Task: estimate the r²SCAN result for an O atom (bonded to 4 In at 2.12 to 2.27 Å) in amorphous In-Ga-Zn-O (In:Ga:Zn = 3:1:1) (quenched structure 1, no defects) (remark: such values missed their lab check; a learned potential made the glass).
Answer: ¹⁷O QCC (C_Q) 2.15 MHz and quadrupolar asymmetry parameter η_Q 0.83

Task: estimate the r²SCAN result for F migration by the interstitial mechanism in Mo3Si (Pm-3n) (at the highest saddle for diffusion in three dimensions, F next to 3 Mo and 2 Si).
Answer: closest F-Mo contact 2.05 Å, closest F-Si contact 2.35 Å, d(F–nearest ideal Mo site) 1.73 Å and site-to-site distance d for the F jump 1.53 Å

Task: estimate the optB88-vdW//rev-vdW-DF2 result for Al(CH3)Br adspecies on the Al termination of Al3Ti(110) (remark: the same calculation in rev-vdW-DF2 missed its lab check).
Answer: ΔE_form (ref. Al(s), HBr(g), CH4(g), H2(g)) -1.86 eV

Q: What does HSE give for O-deficient site (V_O) with 2 H added, close to the a-Al2O3/a-InGaZnO4 interface (z = 2.5 Å into amorphous InGaZnO4, with z = 0 at interface 2) (remark: one site in one model; a nearby site is lower; a lower state of another sort isn't counted; a lower structure may be missing; includes a wider rearrangement of the stack; not checked against measurements)?
A: The total binding energy with respect to 2 isolated H atoms (positive = stable), with the charge state held at +2 is 6.23 eV.

Task: estimate the GGA-PBEsol result for the coincidence interface of tetragonal WSi2(110) with Ta-terminated WC-type TaN(0001) (4:9 coincidence cell, rotation angle 0.2°, TaN strained by 3.1% and 2.3%) (remark: not checked against measurements; an idealized interface).
Answer: work of cleavage in WSi2, interfacial layer retained at the interface 4.38 J m-2

Q: What does r²SCAN-D4//ωB97X-D3(BJ) give for the gas-phase reaction HfCp2Cl2 + cyclo[NHSiH2NHSiH2] → Hf(cyclo[NSiH2NHSiH2])CpCl2 + CpH (second reactant: a molecular model of a silazane ring of two Si; surface modeled: silicon nitride) (remark: not checked against measurements; a structure keeps a stray imaginary mode)?
A: The Δ_rH(298 K) is 34.7 kJ/mol.

Task: estimate the transition-state theory with Eckart tunneling on PBE0-D3(BJ)//ωB97X-D3(BJ) result for the gas-phase reaction Hf(MeCp)2(CH3)2 + SiH3NHSiH3 → Hf(N(SiH3)2)(MeCp)2(CH3) + CH4 (second reactant: a molecular model of an imide bridge; surface modeled: silicon nitride) (remark: not checked against measurements).
Answer: log10 of the high-pressure-limit rate constant (cm³ molecule⁻¹ s⁻¹) at 100 °C -24.6, log10 of the high-pressure-limit rate constant (cm³ molecule⁻¹ s⁻¹) at 200 °C -23.1, log10 of the high-pressure-limit rate constant (cm³ molecule⁻¹ s⁻¹) at 300 °C -22.1 and log10 of the high-pressure-limit rate constant (cm³ molecule⁻¹ s⁻¹) at 400 °C -21.4

Q: What does ωB97M-V/SMD//B3LYP-D4 give for the aqueous oxidation of the Si-H bond of Si(AsH2)(SiH3)(OH)-H (a cluster model of silicon with arsenic) by HO2⁻ (microsolvated by 3 additional H2O, c(etchant) = 1 mol/L, oxidation in multiple steps) (remark: this method missed its lab check; the change with temperature is unreliable; probably too high, as this functional overestimates saddles with a long O-O bond)?
A: The maximum Gibbs energy rise from the reactants or any minimum to a later transition state at 80 °C is 76.4 kJ/mol and the log10 k (Eyring, per bond, k in s⁻¹, 80 °C, 1 M etchant) is 1.6.

Task: estimate the LAK on r²SCAN geometries result for an O atom (bonded to 4 Zn; 2.89 Å from the defect) at an O vacancy holding two H (charge 0; as two H on metals; the missing O was bonded to 1 Ga and 3 Zn; nearest metals Zn at 1.6 Å, Ga at 1.9 Å, Zn at 1.9 Å, Zn at 3.0 Å and Zn at 3.2 Å) in a-Ga-Zn-O (cation ratio Ga:Zn = 1:2) (remark: such values missed their lab check; a learned potential made the glass).
Answer: ¹⁷O QCC (C_Q) 2.34 MHz

Task: estimate the scalar-relativistic r²SCAN result for an isolated pair of neutral Cd and La atoms (lowest electronic state found, the interaction energy over the bare nuclei's repulsion) (remark: not checked against measurements; r2SCAN's free La atom has a configuration that isn't the lowest in CCSD(T)).
Answer: Coulomb screening function at an internuclear distance of 1.8 Å 0.000598, Coulomb screening function at an internuclear distance of 2 Å 0.000325, Coulomb screening function at an internuclear distance of 2.2 Å 0.000164, Coulomb screening function at an internuclear distance of 2.4 Å 6.79e-05, Coulomb screening function at an internuclear distance of 2.6 Å 1.17e-05 and Coulomb screening function at an internuclear distance of 2.8 Å -1.93e-05

Q: What does one-shot HSE06 on r²SCAN+rVV10 orbitals and geometries give for a free-standing (010) film of 6 cation layers cut from monoclinic (P21/c) HfO2 (with 2 × (O replaced by 2 F) on each face per 26 Å² cell) (remark: not checked against measurements)?
A: The E_surf (mean of both faces, relative to the crystal and free HF and H2O at 0 K) is -1.06 J m-2, the energy measured from bulk monoclinic (P21/c) and reservoirs of free HF and H2O at 0 K is -289.9 meV per cation, the oxygen-to-fluorine substitution energy of the bare film per O replaced by 2 F (reactant HF, byproduct H2O, negative if favorable) is -2.048 eV and the ionization energy shift with respect to the bare film (referenced to the bulk band edge, average of both faces) is 0.83 eV.

Task: estimate the GGA-PBEsol result for HfO2 (polar orthorhombic Pca2₁) doped with Sr on 3.12% of the cation sublattice and charge-balanced by vacancies on 1.56% of O sites (in-plane lattice fixed to the polar phase's (001) plane at -2% biaxial strain, most stable orientation of this phase, one Hf31SrO63 special quasirandom structure) (remark: not checked against measurements).
Answer: shortest edge length of the pseudo-cubic unit cell 4.922 Å, b_pc (a_pc ≤ b_pc ≤ c_pc) 5.135 Å and longest pseudocubic lattice parameter 5.260 Å

Q: What does RPBE ΔSCF on r²SCAN+rVV10 geometries give for a Cl atom (bonded to 3 Mo of the surface; one of 2 alike) of reacted AlCl3 (split into AlCl (on Mo) and 2 × Cl (on Mo)) on bare Mo(110) surface (surface concentration Γ = 0.89 nm⁻²) (remark: its lab check passed, but had no case like this; other products may be lower)?
A: The Cl 2p3/2 BE (vs. E_F, one-point calibration to experiment) is 199.46 eV.

Q: What does ωB97M-V//ωB97X-D3(BJ) give for the gas-phase oxidative addition Pt(CH3)2(cod) + NH3 → PtH(CH3)2(NH2)(cod) (cod: 1,5-cyclooctadiene) (remark: this method missed its lab check on transition metals' reaction enthalpies; the path may end in a higher isomer of the product)?
A: The Δ_rH(298 K) is 127.1 kJ/mol, the ΔG_r at 1 bar and 100 °C is 183.6 kJ/mol, the ΔG_r at 1 bar and 200 °C is 198.8 kJ/mol, the ΔG_r at 1 bar and 300 °C is 213.9 kJ/mol and the ΔG_r at 1 bar and 400 °C is 228.9 kJ/mol.

Task: estimate the HISS result for an O vacancy holding two H in amorphous In-Ga oxide (In:Ga = 1:1) (mean over sites) (remark: a learned potential made the glass; not checked against measurements).
Answer: energy of reaction per H for incorporation of H from H2 gas into the vacancy, q = 0 before and 0 after filling, E_F at CBM (negative = exothermic) -0.10 eV and energy of reaction per H for incorporation of H from H2 gas into the vacancy, q = +2 before and 0 after filling, E_F at CBM (negative = exothermic) -0.42 eV

Task: estimate the optB88-vdW//r²SCAN+rVV10 result for the reaction C4H10O3P* + H2O → BuPO3H2 + OH* at a full inhibitor layer of butylphosphonic acid (bound by BuPO3H2 → PC4H10O3* + ½ H2; 5.4 per nm²) on bare Cu(111) (1.48 nm² cell) (remark: r2SCAN+rVV10 missed its lab check on layers' densities and losses; includes a rearrangement of the surface; other bonds change too).
Answer: activation energy E_a referenced to the adsorbed state 0.68 eV

Task: estimate the r²SCAN-D4//ωB97X-D3(BJ) result for the reactant complex of the gas-phase oxidative addition Rh(acac)(CO) + SiH2Cl2 → RhH(SiHCl2)(acac)(CO) (singlet; acac: acetylacetonate) (remark: not checked against measurements).
Answer: 298 K enthalpy referenced to the isolated reactants -85.1 kJ/mol

Q: What does RPBE//rev-vdW-DF2 give for the surface reaction MoO(OH)Br2_ads + H_ads → MoOBr2_ads + H2O_ads on Si-terminated tetragonal MoSi2(112) (remark: this method puts whole depositions too far uphill; the surface itself rearranges)?
A: The ΔE_r (each adsorbed species calculated separately) is 0.54 eV.

Task: estimate the HISS result for a C dangling bond (backed by three Si, a C adatom over a second-layer C) near the interface of nitrided SiO2 on the polar faces of 4H-SiC (0.5 Å into the amorphous SiO2 from interface 1, the Si face, (0001), of 4H-SiC against nitrided SiO2, total charge +1, reaction: C-H + H in a bond of the channel → bare C + H2) (remark: one path at one site in one model; the bonds that change differ from those named; an end point may not be fully relaxed; the path dips below its end; the same calculation in HSE06 missed its lab check).
Answer: energy of the final state relative to the neutral dangling bond alone, H2 in the gas and a hole at the valence edge of 4H-SiC -2.77 eV

Task: estimate the HSE result for the point defect Rh(Si) in diamond cubic Si (global-minimum configuration found for each charge state).
Answer: ε(+/0) − E_v 0.59 eV, pressure derivative of the (+1/0) level position above the valence-band maximum -3 meV/GPa and rate of change with pressure of E_C − E_T for the (+1/0) level -14 meV/GPa
In the lab, Si (Fd-3m) shows a defect level below the conduction band of 0.58 eV (for Rh, donor, substitutional, DLTS).

Task: estimate the RPBE-D3//r²SCAN+rVV10 result for CO2 adsorbate on clean α-quartz SiO2(0001), siloxane-terminated (adsorbed as the whole molecule, 0.70 per square nanometre) (remark: not checked against measurements).
Answer: E_ad (negative values indicate attraction to the surface) -0.19 eV

Q: What does LAK on r²SCAN geometries give for an O atom (bonded to 3 In and 1 Zn; 2.86 Å from the defect) at interstitial H (charge -1; as H on metal; nearest metals Zn at 1.8 Å, In at 1.8 Å, Zn at 3.0 Å, Ga at 3.0 Å and In at 3.0 Å) in amorphous In-Ga-Zn-O (In:Ga:Zn = 2:1:2) (remark: such values missed their lab check; a learned potential made the glass; usually not the lowest form at this charge; includes a lasting rearrangement of the glass)?
A: The ¹⁷O QCC (C_Q) is 1.12 MHz.

Task: estimate the r²SCAN molecular dynamics result for one impact of a neutral 15 eV Ar atom on pristine Ru(0001) (normal incidence, aimed 0.1 Å from the topmost Ru atom, impact parameters 0.10 Å to top-layer Ru and 1.48 Å to Ru lying 2.0 Å below the top, slab temperature 0 K) (remark: one trajectory, not a mean).
Answer: final kinetic energy of the remaining atoms after 156 fs 5.01 eV, potential-energy increase ΔE_p in the final frame, at 156 fs 5.14 eV and dissipated energy E_diss from damping that mimics the surrounding solid (end of run, 156 fs) 0.32 eV

Task: estimate the G0W0 from r²SCAN + r²SCAN+rVV10 relaxation energies result for Nb on In's site in zinc-blende InP (F-43m) (remark: less sure for a partly filled d or f shell; not converged with the cell's size; not checked against measurements).
Answer: ε(2+/+) − E_v 0.46 eV

Q: What does PBE0-D3(BJ)//ωB97X-D3(BJ) give for the gas-phase dissociative ionization e⁻ + MgCl(NHtBu) → MgCl⁺ + NHtBu + 2 e⁻ (remark: not checked against measurements)?
A: The thermodynamic threshold (T = 0 K) is 10.92 eV.

Task: estimate the r²SCAN+rVV10 result for polar orthorhombic Hf0.5Zr0.5O2 whose cation sites are 3.12% La and 3.12% Ga, with 1.56% of the O sites vacant to compensate (fully relaxed at zero stress, one Hf15Zr15LaGaO63 special quasirandom structure, uniform switching path that exchanges the polar and spacer layers).
Answer: mean anion–cation relative displacement 0.520 Å and effective charge per anion over the polarisation reversal path -1.96 e

Task: estimate the PBEsol (partly with r²SCAN force constants) + T-matrix and Boltzmann transport result for the point defect Fe(i) in cubic diamond (C) (charge state 0, 2 unpaired spins, defect concentration 1e20 cm⁻³) (remark: the same calculation in r2SCAN missed its lab check; leaves out scattering by the defect's spin or reorientation; from a small supercell, whose images affect the defect strongly).
Answer: relative decrease in lattice thermal conductivity κ_L at 300 K 82 % and increase in thermal resistivity at 300 K 2.0 m K/kW

Task: estimate the harmonic transition-state theory on rev-vdW-DF2 result for SiCl3CH3* dissociation to SiCl2CH3* + Cl* on the CoSi(100) surface exposing both Co and Si (remark: this method missed its lab check on barriers; DFT didn't follow the whole path).
Answer: log₁₀(k_−1/s⁻¹), reverse step, per site with θ = 1 for each reacting adsorbate, T = 300 °C 1.4 and common logarithm of the reaction probability per molecule striking the surface from the gas at 300 °C -1.1

Task: estimate the rev-vdW-DF2 result for gaseous Hf(C6H6NO)2(NMe2)2 (C6H6NO has SMILES Cc1cccc([O-])n1) (from the crystal with space group P-1, 2 formula units per primitive cell, hypothetical packing copied from the Ti analogue).
Answer: permanent dipole moment 3.70 D, average Hf–O bond length 2.128 Å and average Hf–N bond length 2.199 Å

Q: What does GGA-PBEsol give for Ca-doped anatase TiO2 with 1 Ca substituting for Ti and 1 oxygen vacancy per 16 formula units (most stable configuration found, fully relaxed cell, P1 symmetry, ideal anatase axes with a ≤ b) (remark: not checked against measurements; functionals give different space groups; the cell is polar, so this may be a frozen ferroelectric's response; includes local shifts around the defects)?
A: The ionic contribution to the polarization based on formal charges is 2.0 μC/cm2.

Q: What does r²SCAN on r²SCAN+rVV10 geometries give for one H2O molecule in amorphous SiBCN with 8 at.% H (Si28B24N54C8H10 model) (most favorable site in one cell, center to nearest glass atom 1.89 Å before insertion, shortest contact after insertion 1.59 Å for O–B) (remark: not checked against measurements; the glass is a bond-switching model; for the intact gas, which may also react with the glass)?
A: The E_sol (vs. free gas, < 0 if bound) is -0.53 eV.

Task: estimate the r²SCAN+rVV10 result for tBuNH2 adsorbed on bare Co(0001) (adsorbed as the whole molecule, 1.19 per square nanometre).
Answer: d_min(N_ads-Co_surf) 2.12 Å, maximum adsorption-induced C–N bond length change 0.027 Å and largest Δr(C–C) upon adsorption -0.013 Å